Compound  Space group  Method  Calculated smallest direct gap [eV]
tetragonal Sr4PbSe5  I4/m, no. 87  mBEEF  2.417
orthorhombic ScAlN2  Amm2, no. 38  PBE0  2.471